| compound | space group | system | theory | remark | result |
|---|---|---|---|---|---|
| β-Si3N4 | P63/m | Ge on N's site, charge 0, spin 1/2, on the N site with 3 Si at a mean 1.73 Å, about C3h symmetry, nucleus: Si with 4 N at 1.71 to 1.74 Å, 3.98 Å from the atom with the most spin, mean of 6 alike | HSE06 | this charge is never the stable one; the isotropic part lacks core polarization | eigenvalue of A(²⁹Si) closest to zero -2.04 MHz; ²⁹Si hyperfine parameter A$_2$ (principal values ordered by magnitude) -2.29 MHz; largest-magnitude principal value of the ²⁹Si hyperfine tensor -2.79 MHz |
| bare W(110) surface | - | pentakis(dimethylamido)tantalum adsorbed on a full inhibitor layer of butanethiol (bound by BuSH → C4H9* + S* + ½ H2; 2.7 per nm²), slab cell with a surface area of 1.48 nm² | r²SCAN+rVV10 | not checked against measurements | energy change on adsorption of the intact molecule (negative if bound) -0.96 eV |
| near-interface Si vacancy at SiO$_2$ on Si(001) (model 3) | - | 8.8 Å into the Si from interface 2, at a site bonded to 4 Si | HISS | one site in one model; the same calculation in HSE06 missed its lab check | (+1/0) charge transition level above the Si VBM 0.30 eV |
| Mo(110)-(2×1) with 0.5 ML of O in threefold hollow sites | - | surface Mo atom (bonded to 2 O and 10 Mo, and to Cl of the adsorbate; 1.1 Å below the adsorbate-free surface's top heavy atom; one of 2 alike) beside intact adsorbed MoCl5, coverage = 0.89/nm2 | r²SCAN ΔSCF on r²SCAN+rVV10 geometries | its lab check passed, but had no case like this; partly dissociated, with a bond stretched by over 18%; at best metastable, as a reacted form is lower | binding energy of the Mo 3d5/2 photoemission line (zero at the Fermi level, calibrated using one measured line) 228.34 eV; Mo 3d5/2 binding energy shift relative to the substrate peak 0.45 eV; Mo 3d5/2 XPS shift due to initial-state effects, measured from the substrate's own peak 0.52 eV; final-state component of the Mo 3d5/2 CLS (referenced to the substrate line) -0.07 eV |
| excess B atom in non-crystalline Ta$_{36}$Si$_{14}$N$_{50}$ | - | starting positions at the largest voids, after relaxation, mean over sites | r2SCAN | this method missed its lab check; a learned potential made the glass; the glass settled further at some sites; single hops understate the barrier to diffusion | lowest hopping barrier (single jump) 1.40 eV; solution energy at the saddle point of the lowest-barrier hop, relative to bulk B 1.37 eV |
| bare amorphous InGaZnO4 | - | reaction Ta(NMe2)5 → Ta(NMe2)4* + NMe2* (dissociative adsorption), 1.16 nm² cell | r²SCAN+rVV10 | one patch of a glass that a learned potential made | zero-point energy correction to the adsorption energy before reaction 0.01 eV |
| otherwise bare Si(001)-2×1 with one Sb atom paired with the first atom in its dimer | - | reaction H* + H* → H2(g) (recombinative desorption) at neighbouring atoms of two dimers in one row (Si-H and Si-H), lateral cell area of 2.36 nm² | HSE06-D3(BJ)//r²SCAN+rVV10 | not checked against measurements; a bare dimer is flat rather than buckled in some state | reaction energy with products at infinite separation 2.11 eV; energy of reaction to the adsorbed products (desorption not included) 2.15 eV; desorption energy of the gaseous product -0.04 eV |
| HfO2 | Pca21 | Ce on Hf's site | r²SCAN with HSE06 band edges | a further charge may be stable; not checked against measurements | highest thermodynamically stable charge state 0.00 e |
| monoclinic (P21/c) HfO2 with Y on 6.25% of the cation sites and compensating vacancies on 1.56% of the O sites | - | clamped to the polar phase's (111) plane at +1% biaxial strain, in its own lowest orientation, one quasi-random Hf30Y2O63 cell | LDA | not checked against measurements | average clamped static dielectric constant 18.2; static relative permittivity perpendicular to the film plane, strain held fixed, long axis inclined about 55° and twofold axis about 55° to the normal, the normal within the obtuse monoclinic angle 19.1; ⟨ε$_∞$⟩ 5.10; minimum principal static dielectric constant (clamped, constant strain) 16.0; second-largest principal static permittivity at constant strain 18.8; highest principal component of the static clamped-strain permittivity 19.8 |
| non-crystalline In-Ga oxide of metal composition In:Ga = 1:1 | - | O atom (bonded to 1 In and 2 Ga; 3.58 Å from the defect) at interstitial H (charge +1; as a hydroxyl; nearest metals In at 2.6 Å, In at 2.7 Å, Ga at 2.8 Å, In at 2.8 Å and Ga at 2.9 Å) | r2SCAN | such values missed their lab check; a learned potential made the glass | ¹⁷O C_Q 5.59 MHz; electric field gradient asymmetry parameter 0.29 |
| gas-phase dissociative electron attachment e⁻ + Hdmpd → (CH3)2CCHCCH2⁻ + CH3 | - | parent molecule: 2,4-dimethyl-1,3-pentadiene | r²SCAN-D4//ωB97X-D3(BJ) | not checked against measurements | thermodynamic threshold energy at 0 K 2.86 eV |
| silicon (Si) | - | Mn on a lattice site (MnSi), charge 0, spin 3/2, about C3v symmetry, nucleus: Si with 3 Si at 2.33 to 2.36 Å and 1 Mn at 2.48 Å, 2.48 Å from the atom with the most spin, mean of 3 alike | r²SCAN on HSE06 geometries | may be spin-contaminated | net spin within the atom's Voronoi cell -0.175 electrons |
| gas-phase reaction Rh(hfac)(C2H4)2 + H2 → RhH(C2H4)2 + Hhfac | - | hfac: hexafluoroacetylacetonato | r²SCAN-D4//PBE0-D3(BJ) | not checked against measurements | ΔrH(298 K) 158.0 kJ/mol |
| NH2 adsorbed on Ru(0001) precovered with 1.3 dmpd per nm² | - | 1.59 nm² cell, dmpd: 2,4-dimethylpentadienyl | rev-vdW-DF2 | - | nearest-neighbour N_ads–Ru_surf distance 2.11 Å; length of the N–H bond in the adsorbed state 1.02 Å |
| Mo$_5$Ge$_3$ | I4/mcm | structure optimized with r2SCAN | LAK + Boltzmann transport with a constant mean free path | the same calculation in r2SCAN missed its lab check | weak-field ordinary Hall coefficient at 295 K with the magnetic field along the a axis -5.36 ×10⁻¹⁰ m³/C; initial slope dρ_H/dB of the ordinary Hall resistivity at 295 K for B ∥ c (negative if electron-like) 0.638 ×10⁻¹⁰ m³/C; ordinary ⟨R$_H$⟩ (295 K, B → 0, orientation average) -3.36 ×10⁻¹⁰ m³/C |
| coherently strained Cu film on clean Ta-terminated θ-TaN(0001) | - | - | rev-vdW-DF2 | the same calculation in r2SCAN+rVV10 missed its lab check on wetting | layer 1 addition energy per atom, relative to the equilibrium bulk metal (negative: wets) -0.38 eV; incremental formation energy per atom of layer 2 vs. unstrained bulk metal 0.07 eV; incremental formation energy per atom of layer 3 vs. unstrained bulk metal 0.27 eV; γ(1 ML/substrate) − γ(bare substrate), with μ$_{metal}$ = E$_{bulk}$ -0.82 J/m2; adsorption energy per atom of the first monolayer, free-atom reference (positive = exothermic) 3.98 eV |
| Cu-Cu contact between fcc (111) faces with interfacial C at 3 at/nm² | - | written bottom/top, close-packed rows ∥, the two leads aligned with each other | PBEsol | the same calculation in r2SCAN missed its lab check; an idealized interface | work of separation at the weakest cut 2.99 J/m2 |
| amorphous SiO2 with 4.1 OH per nm² | - | reaction [C6H4N3]* + MoCl5 → Cl* + [C6H4N3]MoCl4 at a full inhibitor layer of benzotriazole (bound by benzotriazole + OH* → C6H4N3* + H2O; 2.1 per nm²), 1.45 nm² cell, gas at 10 Pa | transition-state theory on optB88-vdW//r²SCAN+rVV10 | not checked against measurements; from a constrained structure, not a true saddle; one patch of a glass that a learned potential made; the slab has a lower form; with estimated vibrations | decadic logarithm of the rate coefficient in s⁻¹ for reaction out of the adsorbed state at 400 °C -1.8 |
| Ir self-diffusion along the Σ5 (001) twist grain boundary in fcc Ir | - | - | PBEsol | the same calculation in r2SCAN missed its lab check; may depend on the cell's width | activation energy difference relative to bulk diffusion, along the easiest direction -2.31 eV |
| AlH$_2$(CH$_3$)(ads) on CoAl(110) with Al/Co termination | - | - | detailed balance with unit sticking on rev-vdW-DF2 | this method missed its lab check on binding energies | base-10 logarithm of the desorption rate constant in s⁻¹ at 200 °C -22.4; base-10 logarithm of the desorption rate constant in s⁻¹ at 300 °C -15.7; base-10 logarithm of the desorption rate constant in s⁻¹ at 400 °C -11.1 |
| rock-salt MgO with 2 Be for Mg in 16 formula units | - | one quasi-random cell, (001) film clamped to the lattice of TiN, space group P1, pseudocubic axes a ≤ b | PBEsol | the same calculation in PBEsol on the r2SCAN+rVV10 structure missed its lab check | electronic dielectric constant along a 3.20; high-frequency dielectric constant along b 3.22; c-axis electronic dielectric constant 3.19 |
| N substituting for O, with H added, near the a-Al$_2$O$_3$/a-InGaZnO$_4$ interface | - | z = 2.5 Å into amorphous InGaZnO$_4$, with z = 0 at interface 1 | TASK | one site in one model; a metastable level in HSE06; the glass itself may hold the carrier; the passivant doesn't stay bonded at the defect; its depth differs with its charge; the same calculation in HSE06 missed its lab check | Fermi level above the amorphous InGaZnO$_4$ VBM at which charge states +3 and +2 have equal formation energy 0.58 eV; Fermi level above the amorphous InGaZnO$_4$ VBM at which charge states +2 and +1 have equal formation energy 0.70 eV |
| monoclinic (P21/c) Hf$_{0.5}$Zr$_{0.5}$O$_2$ where Y and Ti occupy 12.5% and 6.25% of the cation sites and compensating vacancies occupy 3.12% of the O sites | - | stress-free, Hf$_{13}$Zr$_{13}$Y$_4$Ti$_2$O$_{62}$ SQS supercell, one configuration | HSE06 on r²SCAN+rVV10 geometries | not checked against measurements | highest occupied level relative to that of the polar Pca2_1 phase, aligned at the anions -0.01 eV; conduction band minimum relative to that of the polar Pca21 phase (aligned at the anions) 0.00 eV |
| reaction Rh(acac)(CO)2* → Rh(CO)2* + acac* on Rh(111) precovered with 10.2 O per nm² | - | 1.57 nm² cell, acac: acetylacetonate | r²SCAN+rVV10//rev-vdW-DF2 | the same calculation in rev-vdW-DF2 missed its lab check on clean surfaces' barriers; a lower path may have been missed; the slab's lower magnetic state isn't used | forward barrier E$_a$,fwd, referenced to the adsorbed reactant 0.25 eV |
| [VOF(OH)(H$_2$O)$_3$]⁺(aq) | - | six-coordinate, distorted octahedral, singlet spin state | B3LYP-D4/C-PCM with no outer waters | - | highest harmonic vibrational frequency 3829 1/cm |
| clean, fully strained Si$_{0.5}$Ge$_{0.5}$(001)-2×1, lattice-matched in plane to Si (strain −2.0%) | - | reaction SiH3CH3(g) → SiH2CH3* + H* (dissociative adsorption) at the two atoms of one dimer (bare Si and bare Si), lateral cell area of 2.36 nm² | rev-vdW-DF2//r²SCAN+rVV10 | not checked against measurements; one random arrangement of the alloy | binding energy before reaction (negative if bound) -0.43 eV; ΔE$_{rxn}$ from the separated reactants to the product -2.01 eV |
| aqueous oxidation of the Si-Si bond of Si(OSiH3)(SiH3)(OH)-SiH3 (a cluster model of silicon with oxygen) by peracetic acid | - | explicit solvation by 3 extra waters, 1 molar etchant, oxidation in more than one elementary step | r²SCAN-D4/SMD//B3LYP-D4 | this method missed its lab check | G(reactant complex) − G(separated reactants) at 25 °C 17.7 kJ/mol; free energy of activation from the separated reactants to the first transition state at 25 °C (Si–O bond formation with 3 hydrogen transfers) 53.8 kJ/mol; Gibbs free energy of the intermediate (adduct) relative to the separated reactants at 25 °C 46.5 kJ/mol; free energy of the second transition state (formation of the Si-O bond, cleavage of the Si-Si and O-O bonds and 2 hydrogen transfers) with respect to the isolated reactants at 25 °C 46.5 kJ/mol; Gibbs energy ΔG of the post-reactive complex relative to the reactants at infinite separation (25 °C) -518.8 kJ/mol |
| amorphous phase of In-Ga-Zn-O with 2:1:1 cation stoichiometry | - | Ga atom (neighbours O at 1.79, 1.80 and 1.82 Å; nearest metal In at 2.96 Å; 1.85 Å from the defect) at an O vacancy (charge +1; the missing O was bonded to 2 In and 1 Ga; nearest metals Ga at 1.8 Å, In at 2.1 Å, In at 2.4 Å, In at 2.8 Å and Ga at 3.4 Å) | HSE06 on r²SCAN geometries | a learned potential made the glass; this form is never the stable one in HSE06 | s-projected atomic spin population (PAW sphere) 0.016 electrons; p-orbital spin population in the atom's PAW sphere 0.048 electrons; d component of the site-projected spin magnetisation (PAW sphere) 0.018 electrons |
| removal of one hydrogen atom from an isolated SiH(SiH$_3$)$_2$ molecule to leave Si(SiH$_3$)$_2$ | - | - | r²SCAN-D4//ωB97X-D3(BJ) | not checked against measurements | 0 K bond dissociation energy 3.29 eV |
| rutile titanium dioxide | P4$_2$/mnm | Al on the Ti site (AlTi), charge 0, spin 1/2, about C1 symmetry, nucleus: O with 2 Ti at 1.92 to 1.94 Å and 1 Al at 1.94 Å, 2.7 Å from the atom with the most spin | r²SCAN on HSE06 geometries | - | net spin within the atom's Voronoi cell 0.030 electrons |
| H-loss channel forming SO$_2$(OH)⁻ in DEA to gaseous SO(OH)$_2$ | - | parent molecule: sulfurous acid | PBE0-D3(BJ)//ωB97X-D3(BJ) | not checked against measurements | thermodynamic threshold energy at 0 K 0.48 eV |
| Mo2C | Pbcn | dissolved Co, rich limits set by the pure elements or spontaneous vacancies, ignoring other compounds | r2SCAN | this method missed its lab check; this route is in doubt | equilibrium activation energy for diffusion by the Mo vacancy mechanism, relative to its most stable site (Mo-rich limit) 4.85 eV; Q (V_Mo mechanism, equilibrium, C-rich, from the most stable site) 4.60 eV |